Compound  Symmetry  Case  Theory  Remark  Isotropic ¹⁴N hfcc [MHz]  ¹⁴N anisotropic hyperfine constant b (A∥ = a + 2b) [MHz]
beta-silicon nitride  P63/m, #176  V_N–P_Si, charge -3, spin 1/2, on the N site with 3 Si at a mean 1.74 Å, about Cs symmetry, nucleus: N with 3 Si at 1.72 to 1.77 Å, 3.08 Å from the atom with the most spin, mean of 2 alike  r2SCAN on HSE06 geometries  its atoms moved far from the named sites; in a test radical the isotropic part was over 25% off the all-electron value  16.2  1.79